| compound | symmetry | system | functional | remark | result |
|---|---|---|---|---|---|
| amorphous InGaZnO$_4$ with 6.9 OH groups/nm² | - | surface O atom (bonded to H, Ga and In, and to Ga of the adsorbate; donating an H bond to O; 2.0 Å below the adsorbate-free surface's top heavy atom) beside the adsorbed product of the step O-H* + O-GaMe2* → (O)2GaMe* + CH4 (earlier: GaMe3 binds at O-H and loses Me as CH4), coverage 0.86 per nm² | r²SCAN on r²SCAN+rVV10 geometries | one small patch, and a learned potential made the glass; the surface is metastable, as it has a lower form; the product may have lower forms | Bader charge of O (ground state) -1.35 e; Bader charge of O (with the core hole, counting its charge) -0.88 e |
| monoclinic zirconia | P2$_1$/c | complex of substitutional lanthanum on the zirconium site and a missing oxygen atom, charge +1, on the O site with 3 Zr at 2.05 to 2.16 Å, atom: O with 4 Zr at 2.12 to 2.41 Å, 2.2 Å from the defect | DFT-r2SCAN | - | Bader charge of O (ground state) -1.39 e; change in the Bader charge of O (from the perfect crystal) -0.03 e |
| hydroxylated hexagonal La$_2$O$_3$(0001) surface at a coverage of 10.0 OH nm⁻² | - | surface O atom (bonded to 2 H and 2 La; donating an H bond to O; 0.2 Å below the adsorbate-free surface's top heavy atom) beside reacted Cl2 (split into 2 × Cl (on La)), coverage 0.83 per nm² | r²SCAN on r²SCAN+rVV10 geometries | one of several forms of this termination; the surface is metastable, as it has a lower form; other products may be lower | Bader charge of O (ground state) -1.36 e |
| HfZrO$_4$ (HZO) | Pc | complex of substitutional lanthanum on the zirconium site and a missing oxygen atom, polar orthorhombic phase, Hf and Zr in alternate (001) planes, charge +1, on the O site with 2 Zr at 2.04 to 2.16 Å and 1 Hf at 2.13 Å, atom: O with 2 Hf at 2.10 to 2.22 Å, 1 Zr at 2.17 Å and 1 La at 2.45 Å, 2.4 Å from the defect | DFT-r2SCAN | - | Bader charge of O (ground state) -1.33 e; change in the Bader charge of O (from the perfect crystal) 0.01 e |
| OH-terminated m-HfO$_2$(-111) (terminal OH: 2.3 nm⁻², bridging OH: 2.3 nm⁻²) | - | surface O atom (bonded to 3 Hf, and to W of the adsorbate; 1.0 Å below the adsorbate-free surface's top heavy atom) beside intact adsorbed W(NtBu)2(NMe2)2, coverage 0.57 per nm² | r²SCAN on r²SCAN+rVV10 geometries | at best metastable, as a reacted form is lower | Bader charge of O (ground state) -1.36 e; Bader charge of O (with the core hole, counting its charge) -0.84 e |
| hydroxylated α-Al$_2$O$_3$(0001) surface with 15.3 bridging OH groups per nm² | - | O atom (in C5O5W; bonded to C; 5.6 Å above the adsorbate-free surface's top heavy atom) of the adsorbed product of the step W(CO)6 → W(CO)5* + CO, coverage 0.73 per nm² | r²SCAN on r²SCAN+rVV10 geometries | the product may have lower forms | Bader charge of O (ground state) -1.16 e; Bader charge of O (with the core hole, counting its charge) -0.67 e; adsorbate's gain of Bader electrons with the core hole (which overstates the charge transfer) 0.13 |
| fluorinated wurtzite ZnO(10-10), with 11.9 F per nm² | - | O atom (in C5H7O2; bonded to C, and to Zn of the surface; accepting an H bond from O) of reacted acetylacetone (enol) (split into C5H7O2 (on Zn) and H (on O)), coverage 0.75 per nm² | r²SCAN on r²SCAN+rVV10 geometries | the surface is metastable, as it has a lower form; other products may be lower | Bader charge of O (ground state) -1.25 e; Bader charge of O (with the core hole, counting its charge) -0.75 e; adsorbate's gain of Bader electrons with the core hole (which overstates the charge transfer) 0.22 |
| rutile germanium dioxide | - | complex of substitutional fluorine on the oxygen site and substitutional silicon on the germanium site, charge +1 | DFT-r2SCAN | - | Bader charge of O (one atom 3.5 Å from the defect's centre) -1.27 e; Bader charge of O (mean over 2 atoms 4.6 Å from the defect's centre) -1.29 e |
| antiferrodistortive strontium titanate | - | substitutional rhodium on the titanium site, charge -1 | DFT-r2SCAN | - | Bader charge of O (mean over 6 atoms 2.0 Å from the defect's centre) -1.22 e; Bader charge of Sr (mean over 8 atoms 3.4 Å from the defect's centre) 1.62 e; Bader charge of Ti (mean over 3 atoms 3.9 Å from the defect's centre) 2.27 e |
| rhombohedral lanthanum aluminate | R-3c | substitutional bismuth on the aluminum site, charge 0 | DFT-r2SCAN | - | Bader charge of O (mean over 6 atoms 2.2 Å from the defect's centre) -1.45 e; Bader charge of La (one atom 3.3 Å from the defect's centre) 2.10 e; Bader charge of La (mean over 6 atoms 3.4 Å from the defect's centre) 2.14 e; Bader charge of La (one atom 3.5 Å from the defect's centre) 2.15 e; Bader charge of Al (mean over 3 atoms 3.8 Å from the defect's centre) 2.51 e; Bader charge of O (mean over 2 atoms 4.6 Å from the defect's centre) -1.53 e |
| hydroxylated rutile SnO$_2$(110) (OH_t 4.7 nm⁻², OH_br 4.7 nm⁻²) | - | surface O atom (bonded to 2 Sn, and to In of the adsorbate; 0.7 Å below the adsorbate-free surface's top heavy atom; one of 2 alike) beside the adsorbed product of the step O-H* + O-InMe2* → (O)2InMe* + CH4 (earlier: InMe3 binds at O-H and loses Me as CH4), coverage 0.78 per nm² | r²SCAN on r²SCAN+rVV10 geometries | the product may have lower forms | Bader charge of O (ground state) -1.27 e; Bader charge of O (with the core hole, counting its charge) -0.79 e |
| hydroxylated anatase TiO2(001), with 4.7 terminal OH per nm² | - | surface O atom (bonded to 2 H and Ti; donating an H bond to O; 0.4 Å above the adsorbate-free surface's top heavy atom) beside reacted MeSO3H (split into CH3O3S (on Ti) and H (on O)), coverage 0.78 per nm² | r²SCAN on r²SCAN+rVV10 geometries | the real surface's full reconstruction is left out; other products may be lower | Bader charge of O (ground state) -1.31 e; Bader charge of O (with the core hole, counting its charge) -0.87 e |
| HfSiO4 | I41/amd | F on O's site next to a vacancy of O, charge -1, atom: O with 1 Si at 1.75 Å and 2 Hf at 2.10 to 2.21 Å, 4.8 Å from the defect | DFT-r2SCAN | - | Bader charge of O (ground state) -1.43 e; change in the Bader charge of O (from the perfect crystal) 0.05 e |
| (0001) face of beta-Si$_3$N$_4$ bearing 6.0 OH and 6.0 NH species per square nanometre | - | surface O atom (bonded to H and Si, and to Ga of the adsorbate; donating an H bond to N; level with the adsorbate-free surface's top heavy atom) beside intact adsorbed GaEt3, coverage 0.67 per nm² | r²SCAN on r²SCAN+rVV10 geometries | the surface is metastable, as it has a lower form | Bader charge of O (ground state) -1.50 e; Bader charge of O (with the core hole, counting its charge) -0.92 e |
| Si(111) slab with every first-layer Si terminated by a single CH$_3$ | - | O atom (in HO2Ru; bonded to Ru, and to 2 Si of the surface) of reacted RuO4 (split into HORu (with H from the slab, on C) and 3 × O (on Si)), coverage 0.87 per nm² | r²SCAN on r²SCAN+rVV10 geometries | other products may be lower | Bader charge of O (ground state) -1.58 e; Bader charge of O (with the core hole, counting its charge) -0.98 e; adsorbate's gain of Bader electrons with the core hole (which overstates the charge transfer) 0.33 |
| bare InP(110) | - | O atom (bonded to H and C, and to In of the surface) of intact adsorbed iPrOH, coverage 0.68 per nm² | r²SCAN on r²SCAN+rVV10 geometries | - | Bader charge of O (ground state) -1.21 e; Bader charge of O (with the core hole, counting its charge) -0.77 e; adsorbate's gain of Bader electrons with the core hole (which overstates the charge transfer) 0.24 |